Calculated properties

When the Li interstitial (Li_i) in alpha-As2Se3 is calculated with r2SCAN+rVV10, the Bader charge of the Li atom in charge state +1 is 0.89 e. When the Li interstitial (Li_i) in rhombohedral Bi2Te3 is calculated with r2SCAN+rVV10, the Bader charge of the Li atom in charge state +1 is 0.89 e.